Calculated properties

Ti<sub>3</sub>Y<sub>4</sub>GeO<sub>14</sub> [#166], Ti antisite on the Ge site (Ti<sub>Ge</sub>) | r2SCAN with HSE06 band edges (remark: further charges may be stable) | zero phonon line (electron capture at charge +3): 3.69 eV | relaxation energy (electron capture at charge +3): 1.08 eV | mean phonon energy (electron capture at charge +3): 86 meV | lower bound on the Huang Rhys factor (electron capture at charge +3): 12.5 | classical barrier to nonradiative capture (electron capture at charge +3): 1.57 eV | emission peak if radiative (electron capture at charge +3): 2.61 eV
Al<sub>3</sub>CuP<sub>2</sub>Se<sub>2</sub> [#115], N-for-Se substitution (N<sub>Se</sub>) | r2SCAN with HSE06 band edges (remark: further charges may be stable) | zero phonon line (electron capture at charge 0): 1.21 eV | relaxation energy (electron capture at charge 0): 0.11 eV | emission peak if radiative (electron capture at charge 0): 1.10 eV | emission width at 300 K (electron capture at charge 0): 0.18 eV
NbAu<sub>3</sub>Te<sub>4</sub> [#215], Co-for-Nb substitution (Co<sub>Nb</sub>) | r2SCAN+rVV10 with HSE06 band edges | zero phonon line (hole capture at charge -2): 1.09 eV | relaxation energy (hole capture at charge -2): 0.21 eV | mean phonon energy (hole capture at charge -2): 10 meV | lower bound on the Huang Rhys factor (hole capture at charge -2): 21.1 | classical barrier to nonradiative capture (hole capture at charge -2): 0.92 eV | emission peak if radiative (hole capture at charge -2): 0.88 eV
AlAgSiSe<sub>4</sub> [#82], Si-site vacancy (V<sub>Si</sub>) | r2SCAN+rVV10 with HSE06 band edges (remark: further charges may be stable) | zero phonon line (electron capture at charge 0): 1.72 eV | relaxation energy (electron capture at charge 0): 0.90 eV | mean phonon energy (electron capture at charge 0): 17 meV | lower bound on the Huang Rhys factor (electron capture at charge 0): 52.4 | classical barrier to nonradiative capture (electron capture at charge 0): 0.19 eV | emission peak if radiative (electron capture at charge 0): 0.82 eV
Cu<sub>2</sub>CaO<sub>4</sub> [#88], Cu-site vacancy (V<sub>Cu</sub>) | r2SCAN with HSE06 band edges (remark: further charges may be stable) | zero phonon line (electron capture at charge +2): 1.53 eV | relaxation energy (electron capture at charge +2): 0.20 eV | mean phonon energy (electron capture at charge +2): 50 meV | lower bound on the Huang Rhys factor (electron capture at charge +2): 4.1 | classical barrier to nonradiative capture (electron capture at charge +2): 2.16 eV | emission peak if radiative (electron capture at charge +2): 1.32 eV
Rb2NaHoF6 [I4/m], Nd on Na's site | r2SCAN with HSE06 band edges | zero phonon line (hole capture at charge +1): 7.20 eV | relaxation energy (hole capture at charge +1): 1.90 eV | mean phonon energy (hole capture at charge +1): 31 meV | lower bound on the Huang Rhys factor (hole capture at charge +1): 61.2 | classical barrier to nonradiative capture (hole capture at charge +1): 3.70 eV | emission peak if radiative (hole capture at charge +1): 5.30 eV
B<sub>2</sub>CS [#122], S antisite on the B site (S<sub>B</sub>) | r2SCAN with HSE06 band edges | zero phonon line (electron capture at charge +1): 1.26 eV | relaxation energy (electron capture at charge +1): 0.51 eV | mean phonon energy (electron capture at charge +1): 61 meV | classical barrier to nonradiative capture (electron capture at charge +1): 0.28 eV | emission peak if radiative (electron capture at charge +1): 0.75 eV | emission width at 300 K (electron capture at charge +1): 0.45 eV
AlCa<sub>3</sub>N<sub>3</sub> [#14], N-site vacancy (V<sub>N</sub>), site 4e at 0.34 0.07 0.68 | r2SCAN with HSE06 band edges | zero phonon line (electron capture at charge +2): 2.34 eV | relaxation energy (electron capture at charge +2): 0.60 eV | mean phonon energy (electron capture at charge +2): 55 meV | lower bound on the Huang Rhys factor (electron capture at charge +2): 11.0 | classical barrier to nonradiative capture (electron capture at charge +2): 1.25 eV | emission peak if radiative (electron capture at charge +2): 1.74 eV